Computed values

At the time-dependent r2SCAN level, chalcopyrite beryllium silicon nitride in I$\bar{4}$2d shows a main peak of electron energy loss by TDDFT of 24.7 eV. According to time-dependent r2SCAN, BeS3 in I-43m has a main peak of electron energy loss by TDDFT of 20.4 eV. According to time-dependent r2SCAN, Li$_{5}$Si$_{2}$B$_{12}$ in P$\bar{1}$ has a main peak of electron energy loss by TDDFT of 19.1 eV. According to time-dependent LDA, wurtzite-derived BeCN$_{2}$ has a main peak of electron energy loss by TDDFT of 30.8 eV. At the time-dependent r2SCAN level, NaCl-type thorium monophosphide shows a main peak of electron energy loss by TDDFT of 16.6 eV. According to time-dependent r2SCAN, Mn$_{5}$Sc$_{2}$S$_{8}$ in I4/mmm has a main peak of electron energy loss by TDDFT of 20.1 eV. According to time-dependent LDA, WRe$_{2}$C$_{2}$ in P6$_{3}$/mmc has a main peak of electron energy loss by TDDFT of 29.2 eV. At the time-dependent r2SCAN level, barium boride in Pm$\bar{3}$m shows a main peak of electron energy loss by TDDFT of 26.3 eV. At the time-dependent LDA level, LiRu$_{7}$N in Imm2 shows a main peak of electron energy loss by TDDFT of 30.1 eV. At the time-dependent r2SCAN level, Re$_{3}$Ir in P6$_{3}$/mmc shows a main peak of electron energy loss by TDDFT of 29.5 eV. At the time-dependent r2SCAN level, aluminum monophosphide in Pbam shows a main peak of electron energy loss by TDDFT of 16.8 eV. According to time-dependent r2SCAN, Os2IrB6 in Pmmn has a main peak of electron energy loss by TDDFT of 28.3 eV.